Simulation summary

crystal  space group  system  theory  density of states within about 0.4 eV of the Fermi energy [states/eV per atom]
Co2NiSi6  P-3m1  neutral Si vacancy (next to 3 Co, 1 Ni and 6 Si), 36-atom cell  DFT (PBE)  0.306